According to r2SCAN+rVV10, Rb3NaPa2Te6 (space group C2/m, No. 12) has a ΔEf of -1.2 eV atom⁻¹.